First-principles data

compound & symmetry & system & functional & remark & result \\
\hline
monoclinic HfO2 & P21/c & interstitial Ru, charge -1, spin 1/2, about C1 symmetry, nucleus: O with 3 Hf at 2.06 to 2.14 Å, 2.83 Å from the atom with the most spin & r2SCAN on HSE06 geometries & this charge is never the stable one; in a test radical the isotropic part was over 25% off the all-electron value & isotropic hyperfine parameter a for ¹⁷O -14.8 MHz; anisotropic ¹⁷O hyperfine coupling constant b (A∥ = a + 2b) -3.64 MHz \\
amorphous oxide with a metal composition of In:Ga:Zn = 2:1:2 & - & O atom (neighbours Ga at 1.79 Å (which has 4 O), In at 2.09 Å (5 O), In at 2.13 Å (5 O); 2.31 Å from the defect) at an O vacancy holding one H (charge +1; as H on metal; the missing O was bonded to 2 In, 1 Ga and 1 Zn; nearest metals Zn at 1.9 Å, In at 2.2 Å, Ga at 2.4 Å, In at 2.6 Å and Zn at 3.1 Å) & LAK ΔSCF on r2SCAN geometries & not checked against measurements; a learned potential made the glass; without the cell's charged background, about 0.2 eV higher per unit of positive charge & O 1s BE shift vs. mean O BE of the defect-free film 0.36 eV \\
step in which adsorbed CH3N(CH3)CH2C(CH3)(O)O and adsorbed O react to give adsorbed CH3N(CH2)CH2C(CH3)(O)O and adsorbed OH on Cu(111) & - & - & RPBE//rev-vdW-DF2 & - & E_a relative to separately adsorbed reactants 0.86 eV \\
2H-tungsten diselenide & - & Fe at an interstitial site (Fe_i) & HSE06 & - & shortest Fe–Se bond length, q = +2 2.33 Å; shortest Fe–Se bond length, q = +1 2.29 Å; shortest Fe–Se bond length, q = 0 2.30 Å \\
cleavage of nitrogen from surface-bound CH3N, with CH3 and N both staying adsorbed, on NbSi2(10-12) terminated by silicon & - & - & harmonic transition-state theory on r2SCAN+rVV10//rev-vdW-DF2 & the same calculation in rev-vdW-DF2 missed its lab check on barriers; the surface itself rearranges & log10 of the rate constant of the forward reaction in s⁻¹ at 200 °C -7.0; log10 of the rate constant of the forward reaction in s⁻¹ at 300 °C -3.4; log10 of the rate constant of the forward reaction in s⁻¹ at 400 °C -0.8; 300 °C reverse rate constant per site at unit coverages, log10(k/s⁻¹) -7.7 \\
aqueous species In(C4H5NO4)(H2O)3⁺ & - & octahedral, singlet, ligand bound by 1 amine N and 2 carboxyl O; ligand, in any protonation state: L-aspartate & B3LYP-D4/C-PCM with no outer waters & - & maximum harmonic vibrational wavenumber 3795 1/cm \\
the reaction Al(Me-amd)I2* → AlI2* + Me-amd* on Al/Sc-terminated Al3Sc(111) & - & Me-amd: N,N'-dimethylacetamidinate & harmonic transition-state theory on rev-vdW-DF2 & this method missed its lab check on barriers; an adsorbate has partly split; DFT didn't follow the whole path & log10 of the rate constant of the forward reaction in s⁻¹ at 200 °C 2.3; log10 of the rate constant of the forward reaction in s⁻¹ at 300 °C 3.9; log10 of the rate constant of the forward reaction in s⁻¹ at 400 °C 5.0 \\
Ga-site-doped GaAs (F-43m) with 6.9×10²⁰ Ge atoms per cm³ (3.12% of that sublattice) & - & neutral dopants in a periodic supercell, undoped r2SCAN lattice parameters, without SOC & HSE06 on r2SCAN geometries & not checked against measurements & electron–dopant coupling strength (RMS matrix element × cell volume, Δk = 0.96 Å⁻¹, 0.42 eV from the CB edge) 140 eV Å³ \\
the reaction Mo(N(CH3)2)4* → Mo(CH3NCH2)(N(CH3)2)3* + H* on Mo(110) precovered with 3.4 C2H5 per nm² & - & 1.75 nm² cell & optB88-vdW//rev-vdW-DF2 & the same calculation in rev-vdW-DF2 missed its lab check on clean surfaces' barriers & energy barrier for the surface reaction from the adsorbed initial state 0.56 eV; saddle-point energy with respect to the gaseous reactant -2.07 eV; difference in gas-referenced transition-state energy between the covered and clean surfaces (covered − clean) 1.46 eV \\
SrTiO3 & Pm-3m & cubic perovskite structure, in shear on (001) along [100], other stresses relaxed & r2SCAN & in r2SCAN the structure is unstable, or nearly so, even before it's strained & strain energy at 21% shear strain 205.9 meV atom⁻¹; strain energy at 24.5% shear strain 280.2 meV atom⁻¹; strain energy at 28% shear strain 362.7 meV atom⁻¹; strain energy at 31.5% shear strain 449.0 meV atom⁻¹; strain energy at 35% shear strain 534.0 meV atom⁻¹ \\
reaction AlCpI* → Al(Cp)* + I* on Al-terminated Al3Ti(110) & - & - & r2SCAN+rVV10//rev-vdW-DF2 & the same calculation in rev-vdW-DF2 missed its lab check; only an estimate, as no saddle converged & energy barrier for the surface reaction from the adsorbed initial state 0.29 eV \\
amorphous Ga-Zn oxide (Ga:Zn = 1:2) & - & O atom (bonded to 3 Ga at 1.87 to 1.94 Å), defect-free, quenched sample 1 & LAK on r2SCAN geometries & such values missed their lab check; a learned potential made the glass & NQCC C_Q for ¹⁷O 4.06 MHz \\
gas-phase reaction H2O + SiCl(OSiH3)3 → HCl + Si(OH)(OSiH3)3 & - & second reactant: a molecular model of a chloride; surface modeled: silica & ωB97X-D3(BJ) & - & H–Cl internuclear separation for the new bond in the first-listed product 1.28 Å; Mayer bond order (MBO) of the newly formed H–Cl bond in the first product 0.99; Si–O internuclear separation for the new bond in the second-listed product 1.63 Å; Mayer's bond order for the new silicon-oxygen bond in the second-listed product 1.34; Hirshfeld atomic charge of silicon at the reaction centre in the second product 0.61 e \\
otherwise H-terminated GaN(0001) slab with its in-plane lattice constants strained by −3.0% & - & reaction CH3* + H* → CH4(g) (recombinative desorption) at two neighbouring top atoms (Ga-CH3 and Ga-H), H on 3 of every 4 surface atoms, 0.99 nm² slab cell & HSE06-D3(BJ)//r2SCAN+rVV10 & r2SCAN+rVV10 missed its lab check on barriers & activation energy 2.62 eV; reverse reaction barrier relative to the adsorbed product state 0.42 eV \\
(101)-oriented α-cristobalite SiO2 with a single-silanol surface concentration of 4.9 × 10¹⁴ cm⁻² & - & N atom (in Cl2H2NSi; bonded to 2 H and Si; accepting an H bond from O, donating an H bond to O) of the adsorbed product of the step O-SiCl3* + NH3 → O-SiCl2(NH2)* + HCl (earlier: SiCl4 binds at O-H and loses Cl as HCl), surface concentration Γ = 0.61 nm⁻² & r2SCAN ΔSCF on r2SCAN+rVV10 geometries & its lab check passed, but had no case like this; the product may have lower forms & E_B(N 1s) (adsorbate-free surface E_vac = 0, calibrated to one experimental line) 405.02 eV \\
neutral Y atom interacting with a neutral Te atom in vacuum & - & ΔE = E_pair − ΣE_atom, lowest electronic state identified & scalar-relativistic ωB97M-V & not checked against measurements & pair interaction energy at an interatomic distance of 0.35 Å 8065.8 eV; pair interaction energy at an interatomic distance of 0.4 Å 5541.0 eV; pair interaction energy at an interatomic distance of 0.45 Å 3950.5 eV; pair interaction energy at an interatomic distance of 0.5 Å 2924.5 eV; pair interaction energy at an interatomic distance of 0.6 Å 1700.0 eV; pair interaction energy at an interatomic distance of 0.7 Å 1011.0 eV \\
ordered Hf0.5Zr0.5O2 & Cmmm & Ti incorporated on the Zr sublattice (TiZr) & DD-RSH-CAM & this method missed its lab check on levels & zero-phonon line (ZPL) for hole capture at q = -1 4.02 eV; relaxation energy for hole capture in charge state -1 1.31 eV; mean energy of the phonons coupled to hole capture by a centre of charge -1 76 meV; S (Huang–Rhys, lower bound) for h⁺ capture at q = -1 17.3; classical barrier height E_b for nonradiative h⁺ capture at q = -1 1.39 eV; emission peak energy for radiative hole capture in charge state -1 2.71 eV \\
clean AlN(10-10) surface & - & etch step *NH2 + *NH → *N + NH3(g) (NH3 forming from NH2 and a neighbouring NH; once the site has reacted with 3 HF), surface unit cell of 0.93 nm² & HSE06-D3(BJ)//r2SCAN+rVV10 & not checked against measurements; a better way to the gas may need less; the initial surface may have a lower form & E_a,overall (largest rise from any state to a later one, incl. desorption) 5.01 eV \\
ruthenium & P6_3/mmc & Ru-site Pd at the energy barrier top for 1/3[1-100] shear on (0001) & r2SCAN & not checked against measurements; the reference site may not be converged & ΔE_seg (site adjacent to the fault plane, nearest position, negative = segregation favored) -0.470 eV; change in fault energy per 1% of sites, estimated for a dilute random solid solution -20.1 mJ/m² \\
NiAl & Pm-3m & (6 -1 1) surface, unreconstructed, vicinal to Al-ended (100), third lowest-energy edge termination in PBEsol at midway chemical potentials, whose least coordinated atom is Al with 4 neighbours, with 1 more Al atom per period than the crystal and its terraces would have & RPBE on rescaled PBEsol geometries & not checked against measurements & WF 4.09 eV \\
gas-phase ion-pair dissociation e⁻ + SiHClBr → SiHCl⁺ + Br⁻ + e⁻ & - & - & r2SCAN-D4//ωB97X-D3(BJ) & not checked against measurements & reaction threshold energy from thermochemistry at 0 K 8.59 eV \\
amorphous Si3N4 with 4.3 NH2 and 4.3 NH per 100 Å² of surface & - & isopropoxodimethylaluminium adsorbed, lateral cell area 1.16 nm², under 10 Pa of gas & transition-state theory on r2SCAN+rVV10 & not checked against measurements; one patch of a glass that a learned potential made; the slab has a lower form & base-10 logarithm of the equilibrium fractional coverage of the intact adsorbate at 250 °C, without reactions 0.0 \\
free-standing ZrO2 slab (parent phase: tetragonal P42/nmc, orientation: (001), cation layers: 6) & - & atomic oxygen chemisorbed as peroxide, 1 per side in each 26 Å² surface cell, axes of the 3.6 × 3.6 × 5.2 Å cell & r2SCAN+rVV10 & not checked against measurements & mean d(M–O_2c) at the surface 2.01 Å; ⟨q_Bader⟩ of surface O_2c -1.22 e; mean d(M–O_4c) at the surface 2.23 Å; ⟨q_Bader⟩ of surface O_4c -1.33 e; mean bond length of peroxide O bound to 2 cations (at the surface) 2.22 Å; mean Bader charge of peroxide O bound to 2 cations (at the surface) -0.69 e \\
clean TiN(100) surface & - & MoO2Cl2 adsorbed on a full inhibitor layer of 1,3-dimethylimidazol-2-ylidene (bound by IMe → C5H7N2* + ½ H2; 3.4 per nm²), lateral cell area 1.78 nm², under 10 Pa of gas & transition-state theory on optB88-vdW//r2SCAN+rVV10 & not checked against measurements; its electronic state is in doubt; with estimated vibrations & base-10 logarithm of the equilibrium fractional coverage of the intact adsorbate at 400 °C, without reactions 0.0 \\